Calculated properties

According to transition-state theory on HSE06-D3(BJ)//r²SCAN+rVV10, the reaction CCTBA → CO* + C11H10Co2O5* (dissociative adsorption) on bare (-111) surface of monoclinic HfO2 (1.31 nm² simulation cell) (remark: r2SCAN+rVV10 missed its lab check on barriers; a higher saddle may lie on the way; a lower path may exist; a more strongly bound state lies off this path) has a log10 k_ads→TS (k in s⁻¹) at 100 °C of -13.4, a log10 k_ads→TS (k in s⁻¹) at 200 °C of -7.6, a log10 k_ads→TS (k in s⁻¹) at 300 °C of -3.8 and a log10 k_ads→TS (k in s⁻¹) at 400 °C of -1.2.
At the r²SCAN on HSE06 geometries level, the tin-cobalt pair (Sn_Si–Co_i) in Si (elemental silicon) (charge +1, spin 1, about C2v symmetry, nucleus: Si with 4 Si at 2.35 to 2.36 Å, 4.48 Å from the atom with the most spin, mean of 2 alike) shows a site spin magnetisation (Voronoi-cell integration) of 0.007 electrons.
At the ωB97X-D3(BJ) level, the reactant complex of the gas-phase protolysis Co(acac)2 + H2O2 → Co(acac)(OOH) + Hacac (quartet; Hacac: acetylacetone (enol), acac: acetylacetonate) shows a separation of the hydrogen and oxygen atoms between which the reaction forms a bond of 1.93 Å and a Mayer bond order of the H–O bond formed in the reaction of 0.05.
At the r2SCAN level, a Ga atom (bonded to 4 O; 3.64 Å from the defect) at an O vacancy (charge 0; the missing O was bonded to 3 Ga; nearest metals Ga at 1.6 Å, Ga at 1.6 Å, Ga at 2.7 Å, Ga at 3.1 Å and Ga at 3.6 Å) in Ga2O3 in the amorphous state (remark: not checked against measurements; a learned potential made the glass; with the core hole its sign may differ) shows a Ga 1s binding energy shift without final-state effects, relative to the Ga average in the defect-free film of -0.07 eV and an initial-state Ga 1s core-level binding energy shift relative to the same atom in the defect-free structure of 0.02 eV.
At the ωB97M-V/SMD//B3LYP-D4 level, F⁻-mediated splitting of Sn(OH)3-OSn(OH)3 (SnO2 model cluster) at its Sn–O bond under aqueous conditions (4 added explicit waters, c(etchant) = 1 mol/L, via initial addition of the new group to the metal) (remark: this method missed its lab check; includes the metal's uptake of water; the metal may hold too few waters; forms with a further bridge, which can be much lower, were left out) shows a relative Gibbs energy of the pre-reactive complex (25 °C, separated reactants as zero) of -97.1 kJ/mol, a Gibbs free energy of the first transition state (Sn-F bond formation) relative to the separated reactants at 25 °C of -67.8 kJ/mol, an intermediate free energy referenced to the free reactants (bond not yet broken, entering group other than water bonded to the metal, 25 °C) of -137.2 kJ/mol, a ΔG(isolated reactants → transition state 2) for cleavage of the Sn–O bond at 25 °C of -81.4 kJ/mol and a ΔG of the product complex vs. separated reactants (25 °C) of -112.4 kJ/mol.
According to optB86b-vdW, a bilayer of PtSSe (Se-Pt-S from the bottom) on H-MoTe2 sliding from AbA BcA to AbA CaB stacking (stacking notation starts at the bottom, capitals mark anions, common in-plane lattice imposed on the layers) (remark: not checked against measurements) has a lattice parameter of 3.569 Å, a change in the electrostatic potential offset (upper vacuum plateau minus lower) of 148.5 mV and a switchable out-of-plane polarization P_2D (half the absolute change in dipole per area) of 0.657 pC/m.
According to PBE0-D3(BJ)//ωB97X-D3(BJ), the gas-phase abstraction Sc(N(CH3)2)3 + NH2 → Sc(CH3NCH2)(N(CH3)2)2 + NH3 (remark: the same calculation in ωB97M-V missed its lab check on activation energies; the saddle lies below the separated products) has an enthalpy of the doublet transition state relative to the separated reactants at 298 K of -135.7 kJ/mol.
At the r2SCAN level, an O atom (bonded to 2 In, 1 Ga and 1 Zn at 1.91 to 2.21 Å) in amorphous 2:1:1 indium-gallium-zinc oxide (non-defective cell, melt-quench realization 8) (remark: such values missed their lab check; a learned potential made the glass; the sign means little, as η is near 1) shows a nuclear quadrupole coupling constant C_Q of ¹⁷O of -2.92 MHz and a η_Q of 0.97.
According to HISS, the magnesium-vacancy pair (Mg_Si–V_O) in quartz (silicon(IV) oxide) (P3_221, no. 154) (total magnetization (μB): 0 for q = 0, 1 for q = -1, metastable minimum for q = -1) (remark: this method missed its lab check) has a charge-state transition level (0/-) referenced to the VBM of 6.25 eV and a charge-state transition level (0/-) under the CBM of 2.72 eV.
At the r²SCAN ΔSCF on r²SCAN+rVV10 geometries level, a C atom (in C2H6N; bonded to 3 H and N; one of 2 alike) of the adsorbed product of the step Ti(NMe2)4 → Ti(NMe2)3* + NMe2* on bare (111)-oriented nickel surface (θ = 1.20 nm⁻²) (remark: its lab check passed, but had no case like this; the product may have lower forms) shows a C 1s core-level binding energy (CLBE, Fermi-level reference, aligned to one measured peak) of 285.06 eV.
At the r²SCAN+rVV10 level, the band of the bend of OH bonded to two Zn (the higher in wavenumber of 2 such; one mode per cell) at the reacting site after the step O-MoO2Cl* + H2O → O-MoO2(OH)* + HCl (earlier: MoO2Cl2 binds at O-H and loses Cl as HCl) on amorphous InGaZnO4 slab bearing 6.9 OH per square nanometer of surface (slab model with a cell area of 1.2 nm²) (remark: not checked against measurements; one small patch, and a learned potential made the glass; the product may have lower forms) shows an absolute IR intensity A per cell (E-field perpendicular to the surface) of 3.8 km/mol.
According to optB86b-vdW on r²SCAN geometries, tin diffusion by exchange with a vacancy in Os (osmium) (P6_3/mmc, no. 194) (occupying the Os lattice site, associated with a missing Os atom) (remark: the same calculation in r2SCAN missed its lab check on differences between solutes) has an activation energy of diffusion with equilibrium vacancies of 5.75 eV and an activation energy of diffusion at a fixed vacancy concentration of 2.45 eV.